{"formula": "LaIrF6", "sg": "R-3m", "xc": "DFT-r2SCAN", "density [g/cm³]": 7.27, "energy above competing phases [meV/atom]": 61, "cohesive energy [eV/atom]": 5.00}